[r2SCAN meta-GGA] tantalum nitride (space group Fm-3m), freestanding 0.66-nm-thick (100)-oriented thin film, 3 atomic layers, 300 K, current along [001] (remark: not checked against measurements): ballistic Landauer conductance per unit width at μ − EF = -0.2 eV = 11.5 G₀/nm, ballistic Landauer conductance per unit width at μ − EF = -0.1 eV = 13.2 G₀/nm, ballistic Landauer conductance per unit width at μ − EF = +0.1 eV = 13.9 G₀/nm, ballistic Landauer conductance per unit width at μ − EF = +0.2 eV = 13.0 G₀/nm
[LAK with a full core hole on r2SCAN geometries] amorphous gallium-zinc oxide (1:5 Ga:Zn), O atom (neighbours Ga at 1.89 Å (which has 4 O), Zn at 1.92 Å (3 O), Zn at 2.06 Å (4 O), Zn at 2.29 Å (4 O); 2.72 Å from the defect) at an O vacancy (charge +2; the missing O was bonded to 1 Ga and 3 Zn; nearest metals Zn at 2.0 Å, Zn at 2.4 Å, Zn at 2.6 Å, Ga at 2.6 Å and Zn at 3.0 Å), 1 eV broadening, energy scale calibrated to ZnO's measured peak (remark: such values missed their lab check; a learned potential made the glass): E_onset (O K-edge, σ = 0.25 Mb) = 532.06 eV, center of gravity of the O K-edge absorption from 528 to 548 eV = 538.26 eV, E_peak (O K-edge XAS, peak 1 of 2) = 533.9 eV, energy of the 2nd of 2 maxima in the oxygen K-edge X-ray absorption spectrum = 543.5 eV
[HSE06 hybrid DFT] galena (lead sulfide) (space group Fm-3m), Pd dopant on a Pb site (Pd_Pb) (remark: spin-orbit coupling matters here, and is left out; less sure for a partly filled d or f shell; this method missed its lab check): (0/2-) transition level above the valence band = 0.27 eV, (0/2-) transition level below the conduction band = 0.54 eV
[DLPNO-CCSD(T)/CBS//B3LYP-D4 plus ωB97M-V/SMD solvation] aqueous cleavage of the Si-O bond of SiF2-O in the ring SiF2O(SiH2O) (a cluster model of strained SiO2) by F⁻, 3 further explicit waters, etchant at 1 mol/L, associative path (remark: this method missed its lab check; the change with temperature is unreliable; rough, as its top isn't a saddle): common logarithm of the transition-state theory (TST) rate per bond per second in 1 molar etchant at 80 °C = 6.0